According to mBJ, Sc$_2$Se$_2$Te in Immm, No. 71 has a harmonic mean of the directional hole effective masses of 0.288 m_0.